First-principles data

We ran DFT (LDA) on tetragonal (P42/nmc) Hf0.5Zr0.5O2 with Al on 12.5% of the cation sites and Ta on 12.5% of the cation sites (stress-free, one quasi-random Hf12Zr12Al4Ta4O64 cell) (remark: not checked against measurements; the tetragonal cell is distorted, and is tetragonal only on average) and found that its pseudocubic short-axis length is 4.970 angstrom, its intermediate pseudocubic lattice constant is 4.995 angstrom and its longest cell edge in the pseudocubic setting is 5.153 angstrom. When a free-standing (110) film of 3 cation layers cut from zinc blende (F-43m) GaN (bare slab, Miller indices for a 4.5 × 4.5 × 4.5 Å cell) is calculated with HSE06 on r2SCAN+rVV10 geometries (remark: not checked against measurements; the k-mesh can miss a band edge), the bulk-referenced electron affinity (average of the two surfaces) is 3.39 eV. We ran optB88-vdW//r2SCAN+rVV10 on the reaction O-H* + MoF6 → O-MoF5* + HF at a full inhibitor layer of acetylacetone (enol) (bound by Hacac → C5H7O2* + H*; 0.7 per nm²) on amorphous SiO$_2$ surface with an OH density of 4.1 nm⁻² (supercell area of 1.45 nm²) (remark: not checked against measurements; one patch of a glass that a learned potential made; the slab has a lower form) and found that its transition-state level, with the zero of energy at the separated reactants is -0.01 eV, its reaction barrier from the adsorbed state is 0.84 eV, its reaction energy from the separated reactants to the adsorbed products is -0.65 eV and its overall reaction energy, separated reactants to separated products is -0.18 eV. When an O atom (neighbours Zn at 1.98 Å (which has 4 O), In at 2.12 Å (6 O), In at 2.14 Å (3 O); 3.44 Å from the defect) at an O vacancy holding one H (charge 0; as H on metal; the missing O was bonded to 2 In and 1 Ga; nearest metals Ga at 1.6 Å, In at 1.8 Å, In at 3.2 Å, Ga at 3.2 Å and Zn at 3.5 Å) in amorphous 2:1:2 indium-gallium-zinc oxide is calculated with DFT-r2SCAN (remark: a learned potential made the glass; this form is never the stable one in HSE06), the s-projected atomic spin population (PAW sphere) is 0.004 electrons and the p-electron spin moment of the atom within its PAW sphere is 0.075 electrons.